{"compound": "CsNaLiH3", "space_group": "Cmcm", "method": "r2SCAN + SOC", "valence-band spin splitting [meV]": 0.00, "valence-band spin-splitting coefficient α [eV Å]": 0.00, "spin-splitting energy ΔE (CB) [meV]": 0.00, "coefficient α of the linear-in-k spin splitting in the conduction band [eV Å]": 0.00}
{"compound": "C3H9In", "space_group": "R-3", "method": "r2SCAN + SOC", "valence-band spin splitting [meV]": 0.00, "valence-band spin-splitting coefficient α [eV Å]": 0.00, "spin-splitting energy ΔE (CB) [meV]": 0.00, "coefficient α of the linear-in-k spin splitting in the conduction band [eV Å]": 0.00}
{"compound": "Rb2Ca(SeO3)2", "space_group": "R-3m", "method": "r2SCAN + SOC", "valence-band spin splitting [meV]": 0.00, "valence-band spin-splitting coefficient α [eV Å]": 0.00, "spin-splitting energy ΔE (CB) [meV]": 0.00, "coefficient α of the linear-in-k spin splitting in the conduction band [eV Å]": 0.00}
{"compound": "Sr3Sc(BO3)3", "space_group": "R-3", "method": "r2SCAN + SOC", "valence-band spin splitting [meV]": 0.00, "valence-band spin-splitting coefficient α [eV Å]": 0.00, "spin-splitting energy ΔE (CB) [meV]": 0.00, "coefficient α of the linear-in-k spin splitting in the conduction band [eV Å]": 0.00}
{"compound": "BaSrGaGeN", "space_group": "P21/m", "method": "r2SCAN + SOC", "valence-band spin splitting [meV]": 0.00, "valence-band spin-splitting coefficient α [eV Å]": 0.00, "spin-splitting energy ΔE (CB) [meV]": 0.00, "coefficient α of the linear-in-k spin splitting in the conduction band [eV Å]": 0.00}
{"compound": "C5H8N4O3", "space_group": "P21", "method": "r2SCAN + SOC", "valence-band spin splitting [meV]": 0.00, "spin-splitting energy ΔE (CB) [meV]": 0.00}
{"compound": "CaBrCl", "space_group": "P21/m", "method": "r2SCAN + SOC", "valence-band spin splitting [meV]": 0.00, "valence-band spin-splitting coefficient α [eV Å]": 0.00, "spin-splitting energy ΔE (CB) [meV]": 0.00, "coefficient α of the linear-in-k spin splitting in the conduction band [eV Å]": 0.00}
{"compound": "AgSbSiO5", "space_group": "Pnna", "method": "r2SCAN + SOC", "valence-band spin splitting [meV]": 0.00, "valence-band spin-splitting coefficient α [eV Å]": 0.00, "spin-splitting energy ΔE (CB) [meV]": 0.00, "coefficient α of the linear-in-k spin splitting in the conduction band [eV Å]": 0.00}